First-principles data

InGa6P7 (Imm2, No. 44) was studied in DFT (LDA), where its calculated E_g^dir equals 1.370 eV.